compound  symmetry  case  functional  remark  result
MgSc$_{2}$Zn  P4/mmm  V$_{\mathrm{Mg}}^{0}$, 32-atom cell, chemical potentials of the pure elements  GAM  doubtful: it includes the strain energy of another functional's geometry  formation energy E$_{f}$ 2.39 eV
ZnAl$_{5}$S$_{8}$  F$\bar{4}$3m  Cl$_{\mathrm{S}}$ (next to 3 Al and 1 Zn), site fraction 1/32  r²SCAN  doubtful  N(E) within ~0.4 eV of E$_{F}$ 0.155 states/eV per atom